DFT results

formula  symmetry  method  result  lab value
CuAl₂  I4/mmm  PBEsol  crystal density 4.558 g cm⁻³; mean NN distance 2.602 Å; unit cell dimension a 2.772 Å; lattice parameter c 11.14 Å; average nearest-neighbor distance at the 14-coordinate Cu site 2.830 Å  a = 4.04 Å (θ' (tetragonal)); CuAl2 (θ, I4/mcm): density = 4.36 g/cm³
Sn3SSe4Te  P3m1  PBE+D3(BJ)  crystal density 5.934 g cm⁻³; mean NN distance 2.733 Å; unit cell dimension a 3.842 Å; lattice parameter c 18.21 Å; average nearest-neighbor distance at the 6-coordinate Sn site 2.749 Å  -
AuSO3  P21/m  PBE+D3(BJ)  crystal density 6.564 g cm⁻³; mean NN distance 1.676 Å; unit cell dimension a 5.434 Å; cell parameter along the b axis 6.577 Å; lattice parameter c 7.851 Å; mean distance between the Au site and its first-shell neighbors 2.207 Å  -
ScGaN₂  P3m1  r2SCAN  crystal density 4.568 g cm⁻³; mean NN distance 1.990 Å; unit cell dimension a 3.373 Å; lattice parameter c 5.266 Å; average nearest-neighbor distance at the 4-coordinate Sc site 2.071 Å  -
TaAl  Pm-3m  PBEsol  crystal density 10.55 g cm⁻³; mean NN distance 2.770 Å; unit cell dimension a 3.198 Å; smallest separation between any aluminum atom and another atom 2.770 Å  -
CaZn₃O₄  P3m1  PBEsol  crystal density 4.763 g cm⁻³; mean NN distance 2.005 Å; unit cell dimension a 3.346 Å; lattice parameter c 21.59 Å; average nearest-neighbor distance at the 4-coordinate Ca site 2.167 Å  -
NaNbWO₆  R3  PBE  crystal density 5.515 g cm⁻³; mean NN distance 1.927 Å; unit cell dimension a 5.498 Å; lattice parameter c 13.65 Å; average nearest-neighbor distance at the 6-coordinate Na site 2.519 Å  -
Ba2TiNbTe6  P-3m1  PBEsol  crystal density 6.370 g cm⁻³; mean NN distance 2.958 Å; unit cell dimension a 7.585 Å; lattice parameter c 6.179 Å; average nearest-neighbor distance at the 2-coordinate Te site 2.779 Å  -
NbWS₂Se₂  P3m1  PBE+D3(BJ)  crystal density 7.191 g cm⁻³; mean NN distance 2.479 Å; unit cell dimension a 3.286 Å; lattice parameter c 12.31 Å; average nearest-neighbor distance at the 6-coordinate Nb site 2.515 Å  -
LiBiO₃  R-3  PBEsol  crystal density 7.042 g cm⁻³; mean NN distance 2.098 Å  -
TaNbMo₄  F-43m  PBEsol  crystal density 10.90 g cm⁻³; mean NN distance 2.757 Å; unit cell dimension a 7.373 Å; average nearest-neighbor distance at the 6-coordinate Mo site 2.607 Å  -
VWO₅  Pmn2₁  PBE  crystal density 5.662 g cm⁻³; mean NN distance 1.797 Å; unit cell dimension a 3.819 Å; cell parameter along the b axis 3.948 Å; lattice parameter c 12.24 Å; mean distance between the V site and its first-shell neighbors 1.622 Å  -
CdSnS₂  P3m1  PBEsol  crystal density 4.369 g cm⁻³; mean NN distance 2.595 Å; unit cell dimension a 4.105 Å; lattice parameter c 15.38 Å; average nearest-neighbor distance at the 4-coordinate Sn site 2.781 Å  -
SiSe₂  P-3m1  PBE+D3(BJ)  crystal density 4.919 g cm⁻³; mean NN distance 2.466 Å; unit cell dimension a 3.473 Å; lattice parameter c 6.011 Å; smallest separation between any silicon atom and another atom 2.466 Å  SiSe2 (Ibam): density = 3.65 g/cm³
IrCuAl₄  I422  PBE  crystal density 6.535 g cm⁻³; mean NN distance 2.569 Å; unit cell dimension a 6.075 Å; lattice parameter c 5.008 Å; average nearest-neighbor distance at the 10-coordinate Ir site 2.582 Å  -
gamma-InSe  R3m  PBE+D3(BJ)  crystal density 5.492 g cm⁻³; mean NN distance 2.661 Å; unit cell dimension a 4.037 Å; lattice parameter c 24.90 Å; smallest separation between any indium atom and another atom 2.660 Å  density = 5.53 g/cm³ (rhombohedral), a = 4.005, c = 24.96 Å (rhombohedral, X-ray diffraction)